First-principles data

compound  space group  system  method  energy relative to the unstrained cell [meV/atom]  mean in-plane stress, positive in tension [GPa]
SiGe  R-3m  +0.75% biaxial strain in the (0001) plane  MACE-MPA-0 (machine-learned potential)  1.353  1.314